* amorphous oxide of In and Zn in the atomic ratio 5:1, O atom (bonded to 2 In and 1 Zn; 1.83 Å from the defect) at an O vacancy holding two H (charge +2; as one H on metal and a hydroxyl; the missing O was bonded to 3 In; nearest metals In at 2.1 Å, In at 2.1 Å, In at 2.3 Å, In at 3.4 Å and In at 3.6 Å): HSE06 on r2SCAN geometries (remark: such values missed their lab check; a learned potential made the glass; includes a lasting rearrangement of the glass) nuclear quadrupole coupling constant C_Q of ¹⁷O -4.65 MHz
* non-crystalline In–Ga–Zn oxide with [In]:[Ga]:[Zn] = 3:2:1, O atom (bonded to 2 In, 1 Ga and 1 Zn; 2.70 Å from the defect) at an O vacancy holding two H (charge +2; as one H on metal and a hydroxyl; the missing O was bonded to 2 In and 1 Zn; nearest metals In at 1.9 Å, Zn at 2.3 Å, In at 2.6 Å, Ga at 2.9 Å and Ga at 3.3 Å): HSE06 on r2SCAN geometries (remark: such values missed their lab check; a learned potential made the glass) nuclear quadrupole coupling constant C_Q of ¹⁷O -3.78 MHz
* InGaZnO<sub>4</sub> quenched into the amorphous state at 3 K ps⁻¹, O atom (bonded to 1 In and 3 Zn; 3.72 Å from the defect) at interstitial H (charge +1; as a hydroxyl; nearest metals Zn at 2.3 Å, Ga at 2.4 Å, In at 2.5 Å, In at 2.8 Å and Zn at 3.0 Å): LAK on r2SCAN geometries (remark: such values missed their lab check; a learned potential made the glass; includes a lasting rearrangement of the glass) nuclear quadrupole coupling constant C_Q of ¹⁷O -2.62 MHz
* amorphous In-Ga oxide (In:Ga = 1:5), O atom (bonded to 2 In and 1 Ga; 3.69 Å from the defect) at an O vacancy (charge +2; the missing O was bonded to 1 In and 3 Ga; nearest metals In at 2.0 Å, Ga at 2.2 Å, Ga at 2.4 Å, Ga at 2.8 Å and Ga at 3.3 Å): HSE06 on r2SCAN geometries (remark: such values missed their lab check; a learned potential made the glass; includes a lasting rearrangement of the glass) nuclear quadrupole coupling constant C_Q of ¹⁷O 4.26 MHz
* amorphous In2O3, O atom (bonded to 3 In; 3.68 Å from the defect) at an O vacancy (charge 0; the missing O was bonded to 3 In; nearest metals In at 1.7 Å, In at 2.1 Å, In at 2.3 Å, In at 3.3 Å and In at 4.0 Å): LAK on r2SCAN geometries (remark: such values missed their lab check; a learned potential made the glass; the structure isn't a minimum in HSE06; it may ionize in a larger cell) nuclear quadrupole coupling constant C_Q of ¹⁷O 4.55 MHz
* amorphous oxide of In and Zn in the atomic ratio 1:3, O atom (bonded to 1 In and 3 Zn; 2.91 Å from the defect) at interstitial H (charge -1; as H on metal; nearest metals Zn at 1.7 Å, Zn at 1.8 Å, Zn at 2.5 Å, Zn at 2.6 Å and Zn at 3.0 Å): LAK on r2SCAN geometries (remark: such values missed their lab check; a learned potential made the glass; usually not the lowest form at this charge; includes a lasting rearrangement of the glass) nuclear quadrupole coupling constant C_Q of ¹⁷O 3.00 MHz
* amorphous Ga<sub>2</sub>O<sub>3</sub>, O atom (bonded to 3 Ga; 2.67 Å from the defect) at an O vacancy holding one H (charge -1; as H on metal; the missing O was bonded to 4 Ga; nearest metals Ga at 1.2 Å, Ga at 1.5 Å, Ga at 3.2 Å, Ga at 3.4 Å and Ga at 3.4 Å): HSE06 on r2SCAN geometries (remark: such values missed their lab check; a learned potential made the glass; metals trap two of the electrons, and in HSE06 such forms are almost never as stable as charge +1) nuclear quadrupole coupling constant C_Q of ¹⁷O 7.58 MHz
* amorphous In-Ga-Zn oxide (In:Ga:Zn = 3:1:1), O atom (bonded to 4 In and 1 Zn; 3.76 Å from the defect) at interstitial H (charge -1; as a hydroxyl; nearest metals Zn at 2.3 Å, Zn at 2.4 Å, Ga at 2.5 Å, Ga at 2.6 Å and In at 2.6 Å): LAK on r2SCAN geometries (remark: such values missed their lab check; a learned potential made the glass; it may ionize in a larger cell; metals trap two of the electrons, and in HSE06 such forms are almost never as stable as charge +1) nuclear quadrupole coupling constant C_Q of ¹⁷O -2.45 MHz
* non-crystalline In–Ga–Zn oxide with [In]:[Ga]:[Zn] = 4:1:1, O atom (bonded to 2 In and 1 Ga; 2.72 Å from the defect) at interstitial H (charge -1; as a hydroxyl; nearest metals In at 2.4 Å, In at 2.4 Å, In at 2.5 Å, In at 2.9 Å and Ga at 3.0 Å): LAK on r2SCAN geometries (remark: such values missed their lab check; a learned potential made the glass; metals trap two of the electrons, and in HSE06 such forms are almost never as stable as charge +1; includes a lasting rearrangement of the glass) nuclear quadrupole coupling constant C_Q of ¹⁷O 4.96 MHz
* amorphous oxide of Ga and Zn in the atomic ratio 5:1, O atom (bonded to 3 Ga at 1.83 to 1.92 Å), no defects, quench #1: LAK on r2SCAN geometries (remark: such values missed their lab check; a learned potential made the glass) nuclear quadrupole coupling constant C_Q of ¹⁷O 5.65 MHz
* amorphous oxide of Ga and Zn in the atomic ratio 1:2, O atom (bonded to 2 Ga and 1 Zn; 2.34 Å from the defect) at an O vacancy (charge +2; the missing O was bonded to 4 Zn; nearest metals Zn at 2.1 Å, Zn at 2.4 Å, Zn at 2.5 Å, Zn at 2.9 Å and Ga at 3.0 Å): LAK on r2SCAN geometries (remark: such values missed their lab check; a learned potential made the glass; includes a lasting rearrangement of the glass) nuclear quadrupole coupling constant C_Q of ¹⁷O 2.89 MHz
* non-crystalline In–Ga–Zn oxide with [In]:[Ga]:[Zn] = 2:1:3, O atom (bonded to 2 Ga and 2 Zn at 1.84 to 2.08 Å), no defects, quench #1: HSE06 on r2SCAN geometries (remark: such values missed their lab check; a learned potential made the glass) nuclear quadrupole coupling constant C_Q of ¹⁷O 2.04 MHz
* non-crystalline In–Ga–Zn oxide with [In]:[Ga]:[Zn] = 1:1:2, O atom (bonded to 2 In, 1 Ga and 1 Zn; 2.99 Å from the defect) at an O vacancy (charge +2; the missing O was bonded to 1 In, 1 Ga and 2 Zn; nearest metals Zn at 2.4 Å, Zn at 2.4 Å, Ga at 2.6 Å, Zn at 3.3 Å and Ga at 3.4 Å): r2SCAN (remark: such values missed their lab check; a learned potential made the glass; includes a lasting rearrangement of the glass) nuclear quadrupole coupling constant C_Q of ¹⁷O -3.74 MHz, electric-field-gradient (EFG) asymmetry η 0.70
* non-crystalline In–Ga–Zn oxide with [In]:[Ga]:[Zn] = 5:1:3, O atom (bonded to 3 In and 1 Zn; 3.25 Å from the defect) at an O vacancy holding one H (charge +1; as H on metal; the missing O was bonded to 3 In and 1 Zn; nearest metals In at 1.9 Å, In at 2.5 Å, In at 2.5 Å, Zn at 2.6 Å and In at 3.3 Å): HSE06 on r2SCAN geometries (remark: such values missed their lab check; a learned potential made the glass; includes a lasting rearrangement of the glass; the sign means little, as η is near 1) nuclear quadrupole coupling constant C_Q of ¹⁷O -2.01 MHz
* amorphous oxide of In and Zn in the atomic ratio 1:1, O atom (bonded to 3 In and 2 Zn at 2.16 to 2.40 Å), no defects, quench #4: HSE06 on r2SCAN geometries (remark: such values missed their lab check; a learned potential made the glass; the sign means little, as η is near 1) nuclear quadrupole coupling constant C_Q of ¹⁷O -1.87 MHz
* non-crystalline In–Ga–Zn oxide with [In]:[Ga]:[Zn] = 1:3:6, O atom (bonded to 4 Zn; 3.51 Å from the defect) at an O vacancy holding one H (charge +1; as H on metal; the missing O was bonded to 2 Ga and 2 Zn; nearest metals Ga at 1.8 Å, Ga at 2.3 Å, Zn at 2.3 Å, Zn at 2.5 Å and Zn at 3.2 Å): HSE06 on r2SCAN geometries (remark: such values missed their lab check; a learned potential made the glass) nuclear quadrupole coupling constant C_Q of ¹⁷O -2.06 MHz
* amorphous oxide of In and Zn in the atomic ratio 2:1, O atom (bonded to 3 In and 1 Zn; 2.85 Å from the defect) at an O vacancy holding one H (charge +1; as H on metal; the missing O was bonded to 3 In; nearest metals In at 1.8 Å, In at 2.1 Å, In at 3.5 Å, In at 3.6 Å and In at 3.6 Å): LAK on r2SCAN geometries (remark: such values missed their lab check; a learned potential made the glass; includes a lasting rearrangement of the glass) nuclear quadrupole coupling constant C_Q of ¹⁷O -2.63 MHz
* non-crystalline In–Ga–Zn oxide with [In]:[Ga]:[Zn] = 5:1:6, O atom (bonded to 2 In and 1 Zn at 1.94 to 2.08 Å), no defects, quench #3: r2SCAN (remark: such values missed their lab check; a learned potential made the glass; the sign means little, as η is near 1) nuclear quadrupole coupling constant C_Q of ¹⁷O 4.15 MHz, electric-field-gradient (EFG) asymmetry η 0.98
* non-crystalline In–Ga–Zn oxide with [In]:[Ga]:[Zn] = 2:1:1, O atom (bonded to 1 In, 1 Ga and 1 Zn; to 2 In, 1 Ga and 1 Zn without the defect; 3.12 Å from the defect) at interstitial H (charge -1; as a hydroxyl; nearest metals Ga at 2.4 Å, Ga at 2.7 Å, In at 2.7 Å, Ga at 2.8 Å and Ga at 3.1 Å): HSE06 on r2SCAN geometries (remark: such values missed their lab check; a learned potential made the glass; the structure isn't a minimum in HSE06; it may ionize in a larger cell; metals trap two of the electrons, and in HSE06 such forms are almost never as stable as charge +1; the sign means little, as η is near 1) nuclear quadrupole coupling constant C_Q of ¹⁷O 4.20 MHz
* non-crystalline In–Ga–Zn oxide with [In]:[Ga]:[Zn] = 3:1:2, O atom (neighbours In at 2.10 Å (which has 6 O), In at 2.14 Å (6 O), In at 2.18 Å (6 O); 3.24 Å from the defect) at interstitial H (charge -1; as H on metal; nearest metals In at 1.8 Å, Zn at 1.8 Å, In at 2.8 Å, Zn at 2.8 Å and Zn at 3.0 Å): LAK on r2SCAN geometries (remark: such values missed their lab check; a learned potential made the glass; usually not the lowest form at this charge; includes a lasting rearrangement of the glass) nuclear quadrupole coupling constant C_Q of ¹⁷O 2.80 MHz, electric-field-gradient (EFG) asymmetry η 0.87
* non-crystalline In–Ga–Zn oxide with [In]:[Ga]:[Zn] = 10:1:1, O atom (bonded to 3 In at 2.08 to 2.15 Å), no defects, quench #1: LAK on r2SCAN geometries (remark: such values missed their lab check; a learned potential made the glass) nuclear quadrupole coupling constant C_Q of ¹⁷O 3.18 MHz
* non-crystalline In–Ga–Zn oxide with [In]:[Ga]:[Zn] = 4:2:3, O atom (bonded to 1 In, 1 Ga and 1 Zn; 2.74 Å from the defect) at interstitial H (charge -1; as a hydroxyl; nearest metals Zn at 2.6 Å, In at 2.6 Å, In at 2.7 Å, Ga at 2.8 Å and Ga at 3.1 Å): HSE06 on r2SCAN geometries (remark: such values missed their lab check; a learned potential made the glass; it may ionize in a larger cell; metals trap two of the electrons, and in HSE06 such forms are almost never as stable as charge +1) nuclear quadrupole coupling constant C_Q of ¹⁷O 3.31 MHz
* amorphous oxide of In and Ga in the atomic ratio 3:1, O atom (bonded to 4 In at 2.10 to 2.47 Å), no defects, quench #1: LAK on r2SCAN geometries (remark: such values missed their lab check; a learned potential made the glass) nuclear quadrupole coupling constant C_Q of ¹⁷O 0.86 MHz
* non-crystalline In–Ga–Zn oxide with [In]:[Ga]:[Zn] = 1:1:4, O atom (bonded to 2 In and 1 Zn; 3.51 Å from the defect) at an O vacancy (charge 0; the missing O was bonded to 1 In, 1 Ga and 1 Zn; nearest metals In at 1.1 Å, Zn at 1.8 Å, Ga at 2.9 Å, Zn at 3.1 Å and Zn at 3.3 Å): LAK on r2SCAN geometries (remark: such values missed their lab check; a learned potential made the glass) nuclear quadrupole coupling constant C_Q of ¹⁷O 5.15 MHz
* amorphous oxide of In and Ga in the atomic ratio 1:1, O atom (bonded to 1 In and 2 Ga; 3.63 Å from the defect) at an O vacancy (charge 0; the missing O was bonded to 3 In and 1 Ga; nearest metals Ga at 1.8 Å, In at 1.8 Å, In at 2.2 Å, In at 2.5 Å and Ga at 3.3 Å): HSE06 on r2SCAN geometries (remark: such values missed their lab check; a learned potential made the glass) nuclear quadrupole coupling constant C_Q of ¹⁷O 5.51 MHz
* amorphous oxide of Ga and Zn in the atomic ratio 1:1, O atom (bonded to 3 Ga; 3.18 Å from the defect) at an O vacancy holding one H (charge +1; as H on metal; the missing O was bonded to 2 Ga and 1 Zn; nearest metals Zn at 1.9 Å, Ga at 2.1 Å, Ga at 2.2 Å, Ga at 3.2 Å and Zn at 3.2 Å): r2SCAN (remark: such values missed their lab check; a learned potential made the glass) nuclear quadrupole coupling constant C_Q of ¹⁷O 5.36 MHz, electric-field-gradient (EFG) asymmetry η 0.53
* amorphous In-Ga-Zn oxide (In:Ga:Zn = 2:2:1), O atom (bonded to 1 In, 1 Ga and 2 Zn at 1.83 to 2.21 Å), defect-free, quenched sample 6: LAK on r2SCAN geometries (remark: such values missed their lab check; a learned potential made the glass) nuclear quadrupole coupling constant C_Q of ¹⁷O -3.49 MHz
* non-crystalline In–Ga–Zn oxide with [In]:[Ga]:[Zn] = 1:2:1, O atom (bonded to 2 In and 1 Zn at 1.93 to 2.22 Å), no defects, quench #4: LAK on r2SCAN geometries (remark: such values missed their lab check; a learned potential made the glass) nuclear quadrupole coupling constant C_Q of ¹⁷O 2.52 MHz
* non-crystalline In–Ga–Zn oxide with [In]:[Ga]:[Zn] = 1:3:2, O atom (bonded to 1 In, 1 Ga and 2 Zn; 3.17 Å from the defect) at interstitial H (charge +1; as a hydroxyl; nearest metals Zn at 2.4 Å, In at 2.4 Å, Zn at 2.5 Å, Zn at 2.7 Å and Zn at 2.7 Å): LAK on r2SCAN geometries (remark: such values missed their lab check; a learned potential made the glass) nuclear quadrupole coupling constant C_Q of ¹⁷O -3.72 MHz